Relaxed structures from a DFT study of these cases:
- a regular Si-Si bond with added N near the interface of Si4O5N2 on Si(001)
- a regular Si-Si bond near the interface of Si4O5N2 on Si(001)

They can include metastable forms and reference structures, such as a clean host or a free molecule. Learned potentials proposed many of the starting structures, and made any amorphous part.

A periodic cell (H6N23O54Si154, charge +1), relaxed in r2SCAN:
237
Lattice="11.5491 0 0 0 11.5491 0 -0.5436 -0.5228 28.8671" pbc="T T T"
O 10.952 7.233 0.164
O 0.435 11.35 0.26
O 3.365 11.344 0.316
N 5.864 2.838 0.544
Si 9.279 3.819 0.547
Si 10.338 11.412 0.461
Si 2.014 3.605 0.636
Si 4.586 7.41 0.64
Si 5.012 11.238 0.587
O 5.239 5.835 0.741
Si 4.821 4.131 0.852
Si 9.508 7.441 0.996
Si 2.274 7.538 0.993
Si 1.887 11.359 1.079
Si 5.736 1.618 1.817
Si 9.64 1.79 1.79
O 5.595 7.996 1.775
Si 9.592 9.577 1.939
Si 1.646 5.552 2.051
Si 1.884 1.847 2.187
Si 9.305 5.51 2.212
Si 1.86 9.421 2.334
Si 5.567 9.594 2.267
Si 5.362 5.385 2.61
Si 7.666 1.726 3.235
Si 3.873 1.897 3.404
Si 11.415 1.882 3.397
Si 7.646 9.632 3.374
Si 11.302 5.591 3.479
Si 11.378 9.472 3.491
Si 7.462 5.619 3.604
Si 3.397 5.724 3.683
Si 3.718 9.596 3.707
Si 7.611 -0.064 4.788
Si 11.405 -0.078 4.758
Si 7.544 3.604 4.796
Si 11.331 7.548 4.837
Si 7.513 7.663 4.787
Si 3.741 0.033 4.881
Si 3.709 3.724 4.904
Si 11.39 3.71 4.869
Si 3.625 7.649 4.998
Si 5.679 -0.086 6.18
Si 9.509 -0.09 6.169
Si 1.759 -0.041 6.158
Si 1.759 3.707 6.241
Si 5.651 3.694 6.225
Si 9.452 3.696 6.208
Si 5.625 7.59 6.224
Si 9.418 7.576 6.197
Si 1.673 7.609 6.266
Si 9.455 9.53 7.536
Si 1.718 9.579 7.534
Si 1.743 1.798 7.599
Si 5.63 1.78 7.588
Si 9.472 1.785 7.587
Si 5.654 5.646 7.567
Si 9.435 5.644 7.562
Si 1.752 5.657 7.59
Si 5.612 9.536 7.553
Si 3.688 1.769 8.922
Si 7.541 1.774 8.944
Si 11.367 5.648 8.943
Si 3.702 5.652 8.927
Si 3.65 9.531 8.878
Si 7.536 9.53 8.915
Si 11.372 9.553 8.916
Si -0.163 1.785 8.961
Si 7.542 5.649 8.96
Si -0.171 -0.127 10.345
Si 3.659 -0.143 10.297
Si 7.52 -0.133 10.336
Si -0.166 3.705 10.299
Si 3.689 3.691 10.265
Si 7.525 3.696 10.28
Si -0.155 7.624 10.263
Si 3.666 7.622 10.254
Si 7.534 7.611 10.277
Si 1.776 3.668 11.644
Si 5.6 3.698 11.635
Si 9.441 3.654 11.62
Si 9.472 7.632 11.62
Si 5.587 7.679 11.612
Si 1.769 -0.153 11.706
Si 5.562 -0.141 11.675
Si 9.451 -0.13 11.699
Si 1.755 7.578 11.658
Si 9.485 5.632 12.834
Si 5.537 5.711 12.85
Si 5.559 1.774 13.028
Si 1.755 5.6 12.964
Si 1.747 1.77 13.076
Si 9.439 1.779 13.072
Si 1.807 9.474 13.088
Si 5.613 9.537 13.117
Si 9.448 9.51 13.079
Si 7.519 5.784 14.042
Si -0.216 5.443 14.251
Si 3.692 5.682 14.313
Si 7.473 1.733 14.392
Si -0.152 9.424 14.4
Si -0.187 1.713 14.454
Si 3.672 1.822 14.453
Si 3.712 9.467 14.537
Si 7.552 9.634 14.519
Si 7.32 3.867 15.289
Si -0.132 7.368 15.528
Si 7.52 7.557 15.591
Si -0.192 -0.241 15.817
Si 3.728 -0.096 15.829
Si -0.269 3.617 15.845
Si 3.607 3.817 15.756
Si 3.724 7.479 15.88
Si 7.608 -0.01 16.067
Si 9.056 3.855 16.752
Si 5.619 4.446 16.812
Si 9.476 7.09 16.773
Si 5.768 6.8 16.945
Si 1.673 6.881 16.935
Si 1.738 0.168 17.037
H 1.718 1.667 17.054
Si 1.698 4.372 17.079
Si 5.567 -0.044 17.33
N 9.276 5.431 17.396
Si 9.665 -0.054 17.479
O 8.294 2.762 17.793
O 1.344 7.846 18.231
O 5.35 10.105 18.224
O 6.035 3.947 18.358
N 9.755 7.629 18.419
O 10.238 1.104 18.525
N 5.634 1.337 18.453
O 6.262 6.976 18.505
O 9.437 10.228 18.472
Si 6.893 2.59 18.623
O 1.986 3.699 18.56
Si 9.687 5.996 18.934
Si 1.833 -0.067 19.373
O 11.121 5.426 19.436
Si 9.361 8.926 19.431
N 3.547 -0.116 19.638
O 3.392 8.655 19.561
Si 4.409 9.924 19.563
Si 1.784 8.365 19.692
Si 4.526 1.308 19.82
Si 7.117 7.034 19.881
Si 10.859 1.311 20.028
N 1.036 1.475 19.956
Si 1.913 3.026 20.04
N 7.78 8.634 20.033
O 7.396 2.281 20.124
N 8.46 5.885 20.099
N 1.167 9.98 20.07
N 3.469 2.511 20.603
O 1.332 7.088 20.678
O 7.533 -0.345 20.846
Si 0.425 5.684 20.799
O 10.346 9.018 20.772
O 5.384 9.673 20.828
O 10.587 -0.011 20.913
O 10.132 2.493 20.873
H 6.126 6.793 20.931
O 1.305 4.282 20.976
Si 6.986 9.701 21.092
Si -0.128 10.185 21.186
Si 7.033 1.15 21.254
N 5.352 1.143 21.377
Si 8.989 5.595 21.698
N 10.714 5.842 21.997
H 2.88 0.511 22.12
Si 3.863 1.597 22.105
Si 9.245 2.635 22.245
O 8.607 4.115 22.22
O 7.994 1.616 22.467
O 8.085 6.635 22.546
O 7.261 9.201 22.627
O 0.5 10.361 22.687
Si 7.207 7.735 23.313
O 5.633 7.292 23.382
O 10.192 2.389 23.527
O 3.926 2.017 23.694
H 1.228 4.704 23.654
Si 10.921 6.121 23.68
O 10.769 7.697 24.067
N 0.828 5.425 24.241
Si 0.984 10.852 24.177
O 3.239 7.988 24.343
O 2.489 -0.103 24.395
H 7.036 4.316 24.387
O 9.635 5.467 24.447
O 0.042 0.513 24.686
Si 4.712 7.398 24.704
Si 3.571 0.979 24.938
Si 10.442 1.618 24.918
N 7.826 7.657 24.915
N 0.887 9.421 25.113
N 7.123 4.846 25.245
Si 8.388 6.009 25.324
Si 10.912 8.697 25.336
O 4.899 0.168 25.391
O 9.798 9.857 25.426
O 9.153 0.857 25.538
O 4.631 5.933 25.45
Si 2.198 8.427 25.529
N 5.381 8.523 25.819
Si 1.331 5.485 25.879
O 10.869 2.756 25.975
Si 7.063 8.743 26.018
N 7.276 10.456 25.983
O 3.079 1.852 26.23
O 2.472 4.37 26.163
O 1.803 6.997 26.19
Si 8.891 10.957 26.209
Si 5.764 5.065 26.256
Si 5.928 -0.205 26.598
O 10.901 7.867 26.723
O 2.957 9.277 26.67
N 8.892 6.112 26.944
Si 3.352 3.282 26.971
N 5.08 3.615 26.955
N 0.029 5.198 26.979
O 6.504 1.175 27.224
Si 4.456 8.987 27.167
Si -0.458 3.586 27.325
Si 10.487 6.459 27.419
O 6.322 5.946 27.515
O 7.451 8.323 27.546
O 9.23 10.993 27.805
Si 6.124 2.572 27.924
N 5.121 10.423 27.852
Si 7.666 6.753 27.96
O 0.593 2.708 28.185
O 4.369 7.734 28.19
O 7.471 3.333 28.369
O 9.893 3.724 28.377
H 1.269 7.263 28.485
N 2.96 3.388 28.677

A periodic cell (H6N23O54Si154, charge +2, net moment 1 μB), relaxed in r2SCAN:
237
Lattice="11.5491 0 0 0 11.5491 0 -0.5436 -0.5228 28.8671" pbc="T T T"
O 3.273 0.114 0.141
O 7.649 3.58 0.102
Si 4.916 0.036 0.217
O 10.949 7.278 0.198
O 0.408 11.498 0.196
Si 10.318 11.442 0.433
N 5.586 1.817 0.496
Si 9.213 3.776 0.597
O 5.183 6.129 0.739
Si 4.642 7.664 0.671
Si 1.902 3.69 0.751
Si 9.503 7.504 1.018
Si 2.321 7.696 0.999
Si 1.854 11.522 1.003
Si 4.61 3.155 1.221
O 5.643 8.469 1.668
Si 9.715 1.814 1.841
Si 9.608 9.652 1.938
Si 5.405 5.239 2.103
Si 1.728 5.686 2.061
Si 5.567 10.107 2.087
Si 9.36 5.544 2.191
Si 1.802 1.922 2.27
Si 1.855 9.586 2.274
Si 5.874 1.225 2.381
Si 7.639 9.815 3.302
Si 7.846 1.891 3.399
Si 7.391 5.651 3.416
Si 11.357 5.655 3.448
Si 11.4 1.906 3.523
Si 3.82 1.998 3.468
Si 3.595 5.699 3.534
Si 11.401 9.571 3.478
Si 3.754 9.782 3.579
Si 7.495 7.737 4.623
Si 11.405 -0.051 4.838
Si 7.679 0.019 4.843
Si 7.57 3.789 4.828
Si 11.37 7.617 4.791
Si 3.737 7.724 4.791
Si 3.711 0.084 4.935
Si 3.715 3.839 4.934
Si 11.403 3.807 4.892
Si 9.409 7.644 6.095
Si 1.778 7.656 6.134
Si 5.66 7.67 6.132
Si 1.759 0.007 6.222
Si 5.699 -0.001 6.173
Si 9.532 -0.044 6.249
Si 5.666 3.767 6.231
Si 9.473 3.804 6.233
Si 1.774 3.771 6.256
Si 5.667 5.743 7.53
Si 9.454 5.757 7.545
Si 9.463 9.543 7.53
Si 1.767 9.578 7.509
Si 5.633 9.589 7.512
Si 1.755 1.868 7.624
Si 5.647 1.855 7.594
Si 9.486 1.873 7.601
Si 1.789 5.746 7.551
Si 3.708 1.822 8.928
Si 7.556 1.83 8.948
Si -0.151 5.731 8.911
Si 3.728 5.716 8.906
Si 7.553 5.719 8.932
Si -0.147 9.562 8.884
Si 3.688 9.567 8.865
Si 7.543 9.568 8.899
Si -0.151 1.846 8.973
Si -0.153 -0.101 10.312
Si 3.679 -0.103 10.287
Si 7.534 -0.092 10.319
Si -0.149 3.78 10.279
Si 3.703 3.755 10.254
Si 7.534 3.764 10.262
Si -0.134 7.667 10.267
Si 3.687 7.664 10.254
Si 7.537 7.658 10.271
Si 1.788 3.714 11.633
Si 5.617 3.74 11.627
Si 9.456 3.701 11.599
Si 5.605 7.708 11.62
Si 9.482 7.669 11.607
Si 1.781 -0.126 11.689
Si 5.583 -0.114 11.669
Si 9.47 -0.11 11.674
Si 1.775 7.614 11.658
Si 9.488 5.669 12.821
Si 5.539 5.739 12.856
Si 5.57 1.811 13.015
Si 9.452 1.808 13.039
Si 1.767 5.637 12.962
Si 1.754 1.8 13.053
Si 1.818 9.506 13.084
Si 9.456 9.539 13.068
Si 5.621 9.566 13.116
Si 7.532 5.799 14.049
Si -0.213 5.47 14.241
Si 3.699 5.702 14.325
Si -0.182 1.726 14.436
Si 7.494 1.747 14.38
Si 3.68 1.84 14.438
Si -0.147 9.445 14.395
Si 3.721 9.484 14.537
Si 7.564 9.646 14.516
Si 7.318 3.877 15.286
Si -0.131 7.389 15.523
Si 7.52 7.569 15.594
Si -0.196 -0.225 15.81
Si 3.727 -0.078 15.817
Si -0.265 3.631 15.815
Si 3.612 3.825 15.751
Si 3.728 7.498 15.89
Si 7.609 -0.001 16.055
Si 9.063 3.857 16.755
Si 5.625 4.442 16.826
Si 9.479 7.094 16.783
Si 1.669 6.883 16.932
Si 1.737 0.18 17.028
H 1.711 1.678 17.044
Si 5.774 6.801 16.959
Si 1.695 4.376 17.066
Si 5.565 -0.046 17.321
N 9.295 5.43 17.394
Si 9.658 -0.059 17.488
O 8.302 2.764 17.787
O 1.316 7.814 18.24
O 5.346 10.095 18.201
N 5.637 1.329 18.443
O 6.05 3.931 18.364
N 9.74 7.628 18.426
O 10.229 1.097 18.529
O 1.959 3.697 18.542
O 6.282 6.961 18.511
O 9.403 10.222 18.473
Si 6.905 2.568 18.63
Si 9.693 5.993 18.945
Si 1.831 -0.075 19.363
Si 9.342 8.922 19.444
O 11.123 5.432 19.459
O 3.379 8.641 19.523
Si 4.398 9.909 19.538
N 3.547 -0.126 19.615
Si 1.774 8.349 19.691
Si 4.526 1.299 19.808
N 1.031 1.464 19.944
Si 7.125 7.005 19.9
Si 10.857 1.297 20.034
Si 1.903 3.018 20.022
N 1.162 9.97 20.047
O 7.423 2.211 20.113
N 8.471 5.859 20.107
N 7.772 8.609 20.065
N 3.461 2.505 20.566
O 1.323 7.083 20.696
Si 0.426 5.669 20.829
O 10.345 9.004 20.768
O 5.354 9.646 20.81
O 10.583 -0.03 20.907
O 10.14 2.472 20.893
H 6.121 6.751 20.935
O 7.509 11.151 20.927
O 1.313 4.268 20.971
Si 6.945 9.648 21.13
Si -0.125 10.17 21.174
Si 7.028 1.118 21.277
N 5.342 1.157 21.374
Si 8.997 5.548 21.709
N 10.722 5.771 22.047
H 2.883 0.496 22.089
Si 3.834 1.612 22.076
O 8.599 4.071 22.222
Si 9.252 2.602 22.268
O 7.997 1.587 22.483
O 8.086 6.583 22.544
O 7.136 9.089 22.656
O 0.525 10.335 22.66
Si 7.147 7.612 23.325
O 5.606 7.061 23.422
O 3.804 2.087 23.648
O 10.204 2.366 23.551
H 1.249 4.612 23.74
Si 10.893 5.99 23.753
O 10.742 7.567 24.139
Si 1.005 10.795 24.16
O 2.504 -0.136 24.387
N 0.782 5.267 24.354
O 3.206 7.769 24.363
O 9.573 5.36 24.499
H 7.015 4.152 24.59
O 0.054 0.447 24.673
Si 4.695 7.229 24.749
Si 3.55 1.009 24.88
Si 10.483 1.574 24.927
N 7.781 7.563 24.922
N 0.884 9.332 25.045
O 4.979 0.293 25.18
Si 10.906 8.643 25.336
N 7.108 4.723 25.422
Si 8.344 5.933 25.392
O 9.803 9.814 25.41
O 9.182 0.827 25.542
Si 2.161 8.306 25.503
O 4.635 5.818 25.61
N 5.349 8.493 25.726
N 7.284 10.418 25.879
O 10.986 2.668 26.006
Si 1.269 5.388 25.999
Si 7.026 8.703 25.969
O 3.083 1.807 26.233
O 1.738 6.918 26.24
Si 8.893 10.918 26.177
Si 5.962 -0.165 26.386
O 2.402 4.311 26.467
Si 5.751 4.944 26.451
O 2.907 9.246 26.58
O 10.902 7.894 26.77
N -0.105 5.163 27.03
N 8.858 6.163 26.994
Si 4.422 9.022 27.045
O 6.58 1.165 27.113
Si 3.314 3.158 27.142
N 5.04 3.479 27.18
Si 10.896 3.56 27.339
Si 10.45 6.497 27.456
O 7.346 8.334 27.529
N 5.026 10.546 27.591
O 6.34 5.865 27.658
O 9.166 10.959 27.793
Si 7.627 6.794 28.008
Si 5.999 2.305 28.081
O 9.442 3.507 28.052
O 4.368 7.828 28.114
O 0.302 2.856 28.44
H 1.27 7.347 28.495
N 2.91 2.986 28.85

A periodic cell (H6N23O54Si154, charge +3), relaxed in r2SCAN:
237
Lattice="11.5491 0 0 0 11.5491 0 -0.5436 -0.5228 28.8671" pbc="T T T"
O 3.271 0.117 0.146
O 7.648 3.583 0.106
Si 4.912 0.057 0.208
O 10.951 7.284 0.198
O 0.406 11.498 0.202
Si 10.315 11.444 0.431
N 5.586 1.829 0.495
Si 9.215 3.782 0.592
Si 1.902 3.699 0.749
O 5.193 6.145 0.749
Si 4.65 7.678 0.667
Si 9.503 7.508 1.013
Si 2.327 7.705 0.999
Si 1.851 11.527 1.005
Si 4.611 3.174 1.211
O 5.665 8.493 1.646
Si 9.724 1.819 1.84
Si 9.603 9.655 1.94
Si 5.412 5.251 2.108
Si 1.733 5.694 2.063
Si 5.568 10.111 2.106
Si 9.365 5.549 2.19
Si 1.808 1.93 2.271
Si 1.851 9.59 2.278
Si 5.885 1.26 2.361
Si 7.645 9.817 3.319
Si 7.86 1.885 3.398
Si 7.399 5.651 3.418
Si 11.36 5.657 3.448
Si 11.408 1.908 3.525
Si 3.832 1.987 3.459
Si 3.597 5.692 3.536
Si 11.397 9.573 3.481
Si 3.749 9.773 3.586
Si 7.5 7.738 4.63
Si 11.41 -0.05 4.843
Si 7.57 3.788 4.829
Si 11.373 7.619 4.795
Si 3.74 7.717 4.799
Si 7.685 0.022 4.854
Si 3.719 0.075 4.941
Si 3.723 3.832 4.936
Si 11.409 3.81 4.893
Si 9.414 7.643 6.099
Si 1.782 7.652 6.138
Si 5.664 7.667 6.136
Si 1.766 0.004 6.225
Si 5.705 -0.002 6.179
Si 5.671 3.763 6.233
Si 9.479 3.8 6.231
Si 9.539 -0.043 6.255
Si 1.781 3.766 6.255
Si 5.668 5.742 7.533
Si 9.455 5.755 7.543
Si 9.467 9.543 7.534
Si 1.774 9.575 7.515
Si 5.637 9.588 7.517
Si 1.759 1.867 7.628
Si 5.65 1.855 7.601
Si 9.49 1.875 7.604
Si 1.793 5.743 7.551
Si 3.713 1.818 8.933
Si -0.148 5.723 8.909
Si 3.731 5.713 8.907
Si 7.557 5.713 8.932
Si -0.143 9.56 8.884
Si 3.696 9.564 8.871
Si 7.547 9.565 8.901
Si -0.146 1.841 8.974
Si 7.561 1.826 8.951
Si -0.15 -0.103 10.312
Si 3.682 -0.103 10.294
Si 7.536 -0.094 10.32
Si -0.147 3.776 10.278
Si 3.702 3.754 10.256
Si 7.536 3.762 10.263
Si -0.132 7.662 10.261
Si 3.688 7.659 10.257
Si 7.538 7.654 10.269
Si 1.788 3.709 11.635
Si 5.62 3.734 11.627
Si 9.459 3.692 11.598
Si 5.61 7.701 11.623
Si 9.486 7.664 11.604
Si 1.781 -0.131 11.691
Si 5.59 -0.119 11.673
Si 9.473 -0.117 11.671
Si 1.776 7.611 11.657
Si 9.488 5.665 12.814
Si 5.532 5.731 12.857
Si 5.568 1.811 13.017
Si 9.451 1.8 13.035
Si 1.764 5.636 12.957
Si 1.753 1.796 13.052
Si 1.817 9.502 13.084
Si 9.455 9.535 13.063
Si 5.619 9.56 13.116
Si 7.536 5.79 14.05
Si -0.215 5.465 14.241
Si 3.694 5.697 14.327
Si -0.184 1.718 14.437
Si 7.499 1.738 14.383
Si 3.677 1.833 14.441
Si -0.15 9.441 14.396
Si 3.72 9.479 14.538
Si 7.566 9.641 14.516
Si 7.307 3.869 15.282
Si -0.133 7.384 15.52
Si 7.514 7.562 15.588
Si 3.604 3.82 15.749
Si -0.195 -0.23 15.81
Si 3.723 -0.083 15.818
Si -0.266 3.627 15.808
Si 3.724 7.495 15.889
Si 7.607 -0.009 16.054
Si 9.059 3.851 16.758
Si 5.619 4.439 16.828
Si 9.477 7.087 16.785
Si 1.663 6.882 16.937
Si 1.735 0.176 17.033
H 1.704 1.674 17.035
Si 5.77 6.799 16.961
Si 1.691 4.372 17.071
Si 5.561 -0.051 17.327
N 9.291 5.423 17.39
Si 9.661 -0.063 17.494
O 8.294 2.759 17.781
O 1.31 7.817 18.237
O 5.341 10.09 18.198
N 5.632 1.326 18.441
O 6.046 3.928 18.36
N 9.734 7.622 18.423
O 10.225 1.098 18.528
O 1.954 3.689 18.54
O 6.283 6.958 18.507
O 9.403 10.215 18.468
Si 6.899 2.563 18.632
Si 9.687 5.989 18.948
Si 1.828 -0.078 19.371
Si 9.338 8.917 19.446
O 11.119 5.428 19.453
O 3.375 8.637 19.517
Si 4.394 9.904 19.539
N 3.544 -0.13 19.613
Si 1.77 8.346 19.692
Si 4.522 1.295 19.811
N 1.027 1.459 19.944
Si 7.12 7.004 19.903
Si 10.852 1.294 20.038
Si 1.899 3.014 20.025
N 1.159 9.967 20.047
O 7.421 2.21 20.112
N 8.465 5.855 20.106
N 7.768 8.607 20.062
N 3.458 2.502 20.565
O 1.319 7.078 20.69
Si 0.421 5.666 20.827
O 10.344 8.998 20.765
O 5.352 9.642 20.809
O 10.576 -0.037 20.901
O 10.137 2.469 20.895
H 6.112 6.75 20.933
O 7.505 11.15 20.918
O 1.307 4.265 20.967
Si 6.943 9.648 21.13
Si -0.129 10.166 21.175
Si 7.026 1.116 21.277
N 5.341 1.155 21.373
Si 8.992 5.546 21.71
N 10.718 5.771 22.044
H 2.882 0.496 22.091
Si 3.834 1.612 22.079
O 8.593 4.07 22.221
Si 9.248 2.602 22.271
O 7.995 1.583 22.483
O 8.083 6.585 22.542
O 7.138 9.092 22.655
O 0.522 10.335 22.658
Si 7.146 7.616 23.324
O 5.605 7.067 23.42
O 3.806 2.088 23.65
O 10.199 2.374 23.556
H 1.243 4.611 23.742
Si 10.892 5.995 23.75
O 10.74 7.571 24.136
Si 1.003 10.798 24.157
O 2.501 -0.133 24.387
N 0.782 5.274 24.351
O 3.204 7.777 24.363
O 9.574 5.364 24.497
H 7.013 4.158 24.588
O 0.05 0.449 24.667
Si 4.692 7.238 24.745
Si 3.548 1.01 24.879
Si 10.484 1.578 24.927
N 7.781 7.566 24.922
N 0.881 9.337 25.045
O 4.975 0.291 25.184
Si 10.905 8.647 25.333
N 7.108 4.727 25.421
Si 8.344 5.936 25.389
O 9.801 9.818 25.41
O 9.183 0.834 25.549
Si 2.159 8.313 25.503
O 4.635 5.828 25.609
N 5.348 8.502 25.723
N 7.285 10.422 25.881
O 10.995 2.668 26.008
Si 1.269 5.396 25.995
Si 7.026 8.707 25.967
O 3.085 1.808 26.235
O 1.738 6.924 26.241
Si 8.894 10.922 26.176
Si 5.964 -0.162 26.385
Si 5.751 4.954 26.447
O 2.402 4.317 26.463
O 2.904 9.256 26.58
O 10.902 7.898 26.768
N -0.102 5.167 27.031
N 8.858 6.165 26.994
Si 4.419 9.028 27.04
O 6.581 1.17 27.112
Si 3.314 3.164 27.132
N 5.039 3.488 27.179
Si 10.896 3.564 27.335
Si 10.451 6.502 27.453
O 7.345 8.338 27.529
N 5.027 10.55 27.597
O 6.339 5.868 27.66
O 9.165 10.96 27.795
O 9.44 3.509 28.046
Si 7.627 6.798 28.003
Si 6.005 2.318 28.069
O 4.364 7.832 28.107
O 0.294 2.862 28.449
H 1.279 7.351 28.494
N 2.909 2.995 28.847

A periodic cell (H6N23O54Si154, net moment 1 μB), relaxed in r2SCAN:
237
Lattice="11.5491 0 0 0 11.5491 0 -0.5436 -0.5228 28.8671" pbc="T T T"
O 10.898 7.273 0.173
N 6.951 3.508 0.345
Si 9.028 3.763 0.268
O 3.29 11.346 0.299
O 0.369 11.374 0.289
Si 10.268 11.425 0.481
Si 2.382 3.565 0.623
Si 4.934 11.306 0.571
O 5.166 6.033 0.704
Si 4.571 7.54 0.67
Si 5.395 3.423 0.99
Si 9.438 7.42 0.991
Si 2.265 7.598 1.002
Si 1.827 11.376 1.094
Si 9.484 1.822 1.734
O 5.543 8.137 1.835
Si 9.528 9.569 1.938
Si 1.789 5.523 1.987
Si 9.254 5.411 2.075
Si 5.491 1.466 2.171
Si 1.843 1.858 2.196
Si 5.407 5.362 2.229
Si 5.519 9.721 2.294
Si 1.794 9.441 2.352
Si 7.586 1.705 3.269
Si 11.313 1.884 3.324
Si 11.314 5.514 3.302
Si 7.61 9.668 3.389
Si 7.402 5.617 3.451
Si 11.312 9.457 3.489
Si 3.672 1.753 3.623
Si 3.542 5.619 3.574
Si 3.655 9.597 3.725
Si 11.343 -0.078 4.731
Si 7.479 3.645 4.741
Si 11.316 7.466 4.739
Si 7.494 7.632 4.715
Si 7.58 -0.062 4.833
Si 11.348 3.707 4.806
Si 3.668 3.706 4.929
Si 3.655 7.569 4.908
Si 3.63 -0.078 5.047
Si 9.406 3.703 6.148
Si 9.407 7.54 6.125
Si 1.635 -0.095 6.225
Si 9.482 -0.095 6.184
Si 1.701 3.692 6.218
Si 5.624 3.682 6.215
Si 1.673 7.544 6.171
Si 5.623 7.568 6.182
Si 5.646 11.435 6.22
Si 5.629 5.637 7.549
Si 9.407 5.635 7.527
Si 1.674 9.491 7.515
Si 9.446 9.489 7.5
Si 1.699 1.792 7.599
Si 5.609 1.776 7.592
Si 9.449 1.802 7.565
Si 1.718 5.637 7.564
Si 5.602 9.492 7.551
Si 3.658 1.761 8.91
Si 7.527 1.768 8.936
Si 3.675 5.642 8.904
Si 7.522 5.64 8.939
Si 11.337 5.641 8.921
Si 3.623 9.501 8.854
Si 7.532 9.499 8.898
Si 11.343 9.501 8.908
Si 11.351 1.787 8.959
Si 3.644 7.605 10.245
Si 3.644 -0.162 10.272
Si 7.517 -0.151 10.313
Si -0.184 -0.149 10.316
Si -0.184 3.706 10.293
Si 3.67 3.686 10.252
Si 7.513 3.692 10.27
Si -0.183 7.596 10.269
Si 7.524 7.592 10.271
Si 1.763 3.667 11.634
Si 5.587 3.693 11.621
Si 9.428 3.653 11.616
Si 9.454 7.616 11.626
Si 5.572 7.669 11.599
Si 1.757 -0.164 11.688
Si 5.554 -0.155 11.653
Si 9.446 -0.147 11.684
Si 1.738 7.569 11.655
Si 9.476 5.623 12.841
Si 5.529 5.705 12.842
Si 5.557 1.765 13.011
Si 1.752 5.595 12.963
Si 1.744 1.763 13.058
Si 9.438 1.769 13.056
Si 1.798 9.47 13.083
Si 5.609 9.53 13.107
Si 9.444 9.502 13.076
Si 7.508 5.782 14.04
Si -0.216 5.446 14.25
Si 3.691 5.681 14.312
Si -0.185 1.715 14.441
Si 7.475 1.731 14.382
Si 3.671 1.817 14.439
Si -0.157 9.429 14.405
Si 3.711 9.464 14.531
Si 7.551 9.63 14.516
Si 7.328 3.866 15.287
Si -0.123 7.37 15.531
Si 7.528 7.552 15.593
Si 3.614 3.813 15.75
Si -0.182 -0.226 15.819
Si 3.736 -0.096 15.823
Si -0.261 3.619 15.835
Si 3.735 7.478 15.882
Si 7.625 -0.009 16.06
Si 9.071 3.862 16.747
Si 5.627 4.445 16.808
Si 9.489 7.085 16.776
Si 1.684 6.886 16.94
Si 1.75 0.168 17.041
Si 5.785 6.799 16.957
H 1.733 1.666 17.059
Si 1.706 4.372 17.073
Si 5.586 -0.042 17.316
N 9.297 5.429 17.413
Si 9.687 -0.028 17.494
O 8.309 2.76 17.775
O 1.371 7.851 18.241
O 5.371 10.106 18.209
N 5.663 1.34 18.437
O 6.05 3.949 18.353
N 9.783 7.633 18.413
O 6.299 6.965 18.512
O 9.486 10.236 18.467
O 10.242 1.129 18.555
Si 6.913 2.596 18.614
O 1.988 3.696 18.552
Si 9.719 6.005 18.949
Si 1.853 -0.064 19.382
Si 9.396 8.933 19.424
O 11.153 5.443 19.46
N 3.573 -0.11 19.62
O 3.425 8.661 19.565
Si 4.439 9.933 19.556
Si 1.817 8.369 19.703
Si 4.555 1.313 19.802
Si 7.155 7.052 19.892
N 1.055 1.477 19.967
Si 1.935 3.027 20.035
N 7.808 8.66 20.012
Si 10.876 1.319 20.06
O 7.428 2.313 20.114
N 8.508 5.917 20.128
N 1.199 9.983 20.087
N 3.496 2.514 20.577
O 1.375 7.09 20.688
O 7.574 -0.305 20.81
Si 0.463 5.69 20.823
O 10.379 9.011 20.766
O 5.425 9.701 20.815
O 10.602 -0.021 20.91
O 10.18 2.491 20.947
H 6.16 6.82 20.938
O 1.343 4.284 20.975
Si 7.03 9.74 21.072
Si 7.071 1.183 21.246
Si -0.105 10.184 21.2
N 5.389 1.16 21.353
Si 9.038 5.637 21.738
N 10.777 5.845 22.041
H 2.932 0.496 22.089
Si 3.894 1.601 22.082
O 8.635 4.151 22.233
Si 9.275 2.672 22.31
O 8.019 1.645 22.471
O 8.12 6.695 22.549
O 7.338 9.267 22.602
O 0.498 10.372 22.701
O 5.647 7.441 23.343
Si 7.243 7.809 23.31
O 10.171 2.481 23.636
O 3.941 2.043 23.651
Si 10.999 6.111 23.738
H 1.256 4.626 23.776
O 10.849 7.696 24.097
Si 0.963 10.893 24.195
H 7.103 4.399 24.264
N 0.88 5.375 24.343
O 3.213 8.094 24.313
O 2.46 -0.041 24.363
O 9.668 5.501 24.454
O 0.015 0.554 24.683
Si 4.695 7.514 24.651
Si 3.574 1.014 24.903
N 7.852 7.733 24.908
Si 10.446 1.671 25.014
N 7.108 4.997 25.078
N 0.872 9.475 25.146
O 4.87 0.139 25.318
O 4.586 6.025 25.323
Si 8.41 6.073 25.299
Si 10.912 8.722 25.362
O 9.787 9.876 25.432
Si 2.186 8.472 25.536
O 9.146 0.883 25.567
N 5.37 8.587 25.81
Si 1.381 5.485 26.003
Si 7.055 8.793 26.013
N 7.257 10.5 25.97
O 10.917 2.722 26.135
Si 5.748 5.165 26.087
O 3.118 1.918 26.168
O 1.812 7.036 26.194
Si 8.874 10.979 26.217
O 2.563 4.455 26.446
Si 5.891 -0.16 26.557
N 5.201 3.648 26.672
O 10.897 7.886 26.741
O 2.95 9.328 26.664
N 8.883 6.139 26.931
Si 3.534 3.264 27.014
O 6.401 1.236 27.132
N 0.027 5.214 27.054
Si 4.448 9.055 27.167
O 6.3 6.008 27.377
Si 10.472 6.476 27.438
Si 6.475 2.797 27.529
O 8.037 3.253 27.478
Si -0.367 3.577 27.487
O 7.445 8.364 27.535
N 5.084 10.511 27.847
O 9.193 10.984 27.813
Si 7.627 6.78 27.923
O 0.944 2.866 28.141
O 4.393 7.839 28.211
H 1.212 7.325 28.511
O 10.102 3.543 28.676
N 3.449 2.985 28.759
